Q: What does r2SCAN meta-GGA give for Tl2Bi2Te in R-3m?
A: The formation enthalpy is -0.19 eV/atom.

Q: What does r2SCAN+U give for Fe3ScO6 in Ia-3?
A: The density is 4.74 g/cm³ and the energy relative to the most stable decomposition products is 50 meV per atom.

Q: What does r2SCAN+DMFT at 600 K, paramagnetic give for ZnMoO3 in R-3c (double counting: following, bands: r2scan, kelvin: 600)?
A: The PM-phase electronic gap within DMFT is 0.0 eV, the largest long-lived local moment along one axis in paramagnetic DMFT is 1.53 μ_B and the maximum instantaneous local moment along a single axis (DMFT) is 2.08 μ_B.

Q: What does r2SCAN meta-GGA give for a NbV3Cr4Al4(11-20) slab in P-3m1?
A: The WF is 4.47 eV.

Q: What does r2SCAN meta-GGA give for CrFe2P3 in Pnma?
A: The B0 is 132 GPa.

Q: What does r2SCAN+rVV10 give for Al2Te3 in Cc (no spin)?
A: The density is 4.54 g/cm³ and the atomisation energy per atom is 3.52 eV/atom.
Experimentally, Al2Te3 (defect wurtzite) has a density of 4.5 g/cm³. Experimentally, Al2Te3 (phase not stated) has a cohesive energy of 3.36 eV per atom (heats of formation).

Task: estimate the r2SCAN meta-GGA result for LuGaO in P4/nmm.
Answer: V/N 17.8 Å^3/atom

Task: estimate the r2SCAN+rVV10 result for Zr3CO4 in P21/m.
Answer: density 5.98 g/cm³, energy relative to the most stable decomposition products 90 meV per atom, atomisation energy per atom 7.65 eV/atom and density of states at the Fermi level 0.04 per eV per atom

Task: estimate the r2SCAN+rVV10 result for SrCaTiO4 in P4/nmm.
Answer: net spin moment 0.00 μB/atom

Q: What does r2SCAN meta-GGA give for Ba2(AsO4)F in P4/nmm?
A: The formation enthalpy is -2.65 eV/atom.

Task: estimate the r2SCAN meta-GGA result for SrLaNiCoO6 in I-4.
Answer: shear modulus μ 74 GPa and Young's modulus 195 GPa

Q: What does r2SCAN meta-GGA give for a Mn2SiO5(100) slab in C2/c (remark: perhaps lowered by a distortion)?
A: The surface energy per unit area is 1.08 J/m².

Q: What does r2SCAN meta-GGA give for the (10-11) surface plane of hafnium(III) nitride (HfN) in P63/mmc?
A: The surface energy per unit area is 2.18 J/m².

Q: What does r2SCAN+rVV10 give for Cu5AgP2 in P-4?
A: The density is 7.68 g/cm³, the energy relative to the most stable decomposition products is 68 meV per atom, the atomisation energy per atom is 3.89 eV/atom and the density of states at the Fermi level is 0.29 per eV per atom.

Task: estimate the r2SCAN meta-GGA result for Sc3Rh4TiTe4 in P-43m.
Answer: calculated band gap 0.00 eV

Task: estimate the r2SCAN meta-GGA result for LiMgAlIrO6 in C2.
Answer: highest magnetic moment on any atom 1.13 μ_B, Js 0.00 T and energy of the lowest non-ferromagnetic order relative to the ferromagnetic state -76 meV per magnetic atom

Q: What does r2SCAN+rVV10 give for Sn5Te4 in P-43m?
A: The net spin moment is 0.00 μB/atom.

Q: What does r2SCAN+U give for Ba2Ni2TeIO12 in P312?
A: The formation enthalpy is -1.49 eV/atom.

Q: What does r2SCAN+U give for YV2O5 in P21/c?
A: The shear modulus μ is 80 GPa and the Young's modulus is 208 GPa.

Task: estimate the r2SCAN+U result for MnFeSc2O6 in Cm.
Answer: density 4.46 g/cm³ and energy relative to the most stable decomposition products 5 meV per atom

Q: What does r2SCAN meta-GGA give for BaNi3Se4 in P6/mmm?
A: The density is 5.43 g/cm³, the energy relative to the most stable decomposition products is 146 meV per atom, the atomisation energy per atom is 3.98 eV/atom and the density of states at the Fermi level is 0.07 per eV per atom.

Task: estimate the r2SCAN meta-GGA result for W2Be2C3 in P63/mmc.
Answer: B0 324 GPa

Q: What does r2SCAN+U give for Ag4Fe2Mo3O14 in R3m?
A: The net spin moment is 0.00 μB/atom.

Q: What does r2SCAN+U+rVV10 give for Cu2CoSbO5 in Cm?
A: The V/N is 11.7 Å^3/atom.

Q: What does r2SCAN meta-GGA give for a LiCu2NbS4(100) slab in I-4 (remark: perhaps lowered by a distortion)?
A: The surface energy per unit area is 0.45 J/m².

Task: estimate the r2SCAN meta-GGA result for YFe5CoNi3Si4 in Ima2.
Answer: B0 157 GPa

Task: estimate the r2SCAN meta-GGA result for CsLiMgH4 in R3m.
Answer: density 2.76 g/cm³, energy relative to the most stable decomposition products 33 meV per atom and atomisation energy per atom 2.24 eV/atom

Q: What does r2SCAN meta-GGA give for Cu3NbO4 in I-42m?
A: The density is 5.84 g/cm³, the energy relative to the most stable decomposition products is 206 meV per atom, the atomisation energy per atom is 5.03 eV/atom and the density of states at the Fermi level is 0.04 per eV per atom.

Task: estimate the PBEsol+DMFT at 600 K result for CrNb8VO7 in P4/mmm (double counting: following, bands: pbesol, kelvin: 600).
Answer: magnetic-ion contribution to the states at the poorer edge of the DMFT gap (0 if there is no gap or a wide band sets it) 0.00 %

Task: estimate the PBEsol+DMFT at 600 K, paramagnetic result for Na4HgPdO3 in P4/mmm (double counting: following, bands: pbesol, kelvin: 600).
Answer: charge gap of the paramagnetic DMFT solution 0.0 eV, m*/m_DFT from DMFT 1.04, DMFT Sommerfeld coefficient per mole of formula units 12.9 mJ/(mol K²), largest long-lived local moment along one axis in paramagnetic DMFT 0.11 μ_B and maximum instantaneous local moment along a single axis (DMFT) 0.88 μ_B

Q: What does PBEsol+DMFT at 600 K, paramagnetic give for V7CrGa4N4 in Pm?
A: The m*/m_DFT from DMFT is 1.91, the DMFT Sommerfeld coefficient per mole of formula units is 71.9 mJ/(mol K²), the DMFT local moment μ_loc (instantaneous) is 2.66 μ_B, the long-time local moment from DMFT is 1.89 μ_B and the charge gap of the paramagnetic DMFT solution is 0.0 eV.

Q: What does DFT (PBEsol) give for Sc27WIn6Al20 in Pm-3m?
A: The formation enthalpy is -0.44 eV/atom.